MnFeCo2Ni4 (space group P4mm), Zn substituting for Ni (next to 4 Co, 4 Fe and 4 Ni), 1 in 16 by r²SCAN → N(E) within ~0.4 eV of EF 0.695 states/eV per atom, spin polarisation of the electronic states near the Fermi level -51.78 %, net magnetic moment of the simulation cell (spin only) 49 Bohr magnetons, maximum local spin moment 3.561 Bohr magnetons
V-Pd compound V5Pd (space group #12), (110) surface, film 11.4 angstroms in thickness by r²SCAN → surface energy per unit area 2.67 J/m2
Ti5N (space group C2/c) by HSE12 → theoretical bandgap 0.00 eV
cadmium mercury zinc sulfide (Cd5Hg2ZnS8) (space group #1) by GGA-PBEsol → theoretical largest Eg near the Fermi energy 0.698 eV, theoretical highest occupied to lowest unoccupied eigenvalue gap 0.698 eV